First-principles data

Compound	Case	Functional	Remark	Average energy of the spin-minority Re d-derived level within the conduction band, referenced to the valence-band maximum [eV]	Lowest energy of the minority-spin Re d-like level lying in the conduction band, measured from the valence-band maximum [eV]	Upper edge of the minority-spin Re d resonance in the conduction band relative to the VBM [eV]	Fractional occupation of the conduction-band Re d level in the minority spin channel [%]	Re-projected weight of the minority-spin Re d level within the conduction band [%]
R3m-phase InGaZnO4 doped on the In site at Re/(Re + In) = 11.1 at.% (1.4×10²¹ Re atoms/cm³)	crystal with Ga and Zn in separate layers, periodic array of neutral dopants, at the undoped r2SCAN lattice, no spin-orbit coupling	r2SCAN	not checked against measurements	3.43	3.33	3.49	0.0	73